Compound	Theory	Remark	Migration barrier of the Co interstitial or interstitialcy (along [0001]) [eV]	Migration barrier of the Co interstitial or interstitialcy (along [4-510]) [eV]
Co diffusion along the Σ7 (21-30)[0001] symmetric tilt grain boundary in hcp Ru	DFT-PBEsol	the same calculation in r2SCAN missed its lab check; may depend on the cell's width	1.71	3.83